monoclinic RuHCl6 [C2/m]; r2SCAN+rVV10; NN H–Cl separation 1.56 Å; NN Ru–Cl separation 2.27 Å
CsHgRhF6 [P312]; r²SCAN; effective mass of conduction electrons within the a–b plane 1.1 m0; electron effective mass along [001] 1.4 m0
Li2PuSnBr8 [P-1]; r2SCAN+rVV10 shifted to the HSE06 gap; theoretical absorption onset relative to the band gap 0.15 eV; energy at which direct absorption first reaches 10 per micrometre 1.23 eV; direct absorption coefficient at 589 nm 1.9 per μm; ideal solar cell efficiency for a 0.5 μm thick absorber with direct absorption only 24.3 %
cubic Ga4SnBi [F-43m]; r²SCAN; n(Sn 5p) per atom summed over filled states 2.0; mean energy of the filled tin 5p states measured from the Fermi level -3.13 eV; n(Bi 6s) per atom summed over filled states 1.8; mean energy of the filled bismuth 6s states measured from the Fermi level -10.58 eV; n(Bi 6p) per atom summed over filled states 2.7; mean energy of the filled bismuth 6p states measured from the Fermi level -3.01 eV
tetragonal MoNi5Zn4 [P4/mmm]; r²SCAN; imaginary part of the dielectric constant due to interband transitions at 3 eV 11; imaginary part of the dielectric constant due to interband transitions at 5 eV 8.3
orthorhombic SrMgSnSe4 [Fdd2]; HSE; theoretical Eg 2.85 eV [measured: SrMgSnSe4 (orthorhombic): band gap = 1.8 eV]
tetragonal CsTlOsO4 [I-4]; r2SCAN+rVV10; heat of formation -1.17 eV per atom
BiCu2O2(PO4) [Pnma]; HSE; theoretical min. direct gap 3.69 eV; theoretical band-gap energy (incl. SOC) 3.62 eV
Pd4PtBi [C2/m]; r²SCAN; C46 -16.6 GPa
orthorhombic RbBaCrF6 [Imma]; r2SCAN+U; cell volume per atom 18.0 Å3/atom
monoclinic Rb2(SH)Br [P21/m]; r2SCAN+rVV10; heat of formation -1.34 eV per atom
Bi3O4F [C2]; r²SCAN; cell volume per atom 17.6 Å3/atom